Simulation summary

formula, space group, functional, alloy formation enthalpy from the R32 parent compounds CdSnO3 and CdSiO3 [meV per atom]
Cd2SnSiO6, R3, DFT-PBE, -15.16